Computed values

formula	space group	case	functional	ΔE<sub>sub</sub> [eV]
CaYS2	R-3m	Mg substituting for Ca, 1 in 7	hybrid DFT (HSE06)	1.97
tetragonal yttrium bismuth oxide (Y<sub>2</sub>BiO<sub>2</sub>)	I4/mmm, tetragonal	Sn incorporated on the Bi sublattice (Sn<sub>Bi</sub>), 1 in 5	hybrid DFT (HSE06)	0.62